1. baddeleyite-type hafnium oxide, Ag$_{\mathrm{Hf}}$, charge 0, spin 1/2, about C1 symmetry, nucleus: Hf with 7 O at 2.07 to 2.16 Å, 2.07 Å from the atom with the most spin: PBEsol on HSE06 geometries (remark: the isotropic part lacks core polarization) isotropic hyperfine coupling constant of ¹⁷⁷Hf -19.8 MHz, dipolar ¹⁷⁷Hf hyperfine coupling constant T (A∥ = a$_{iso}$ + 2T) 0.50 MHz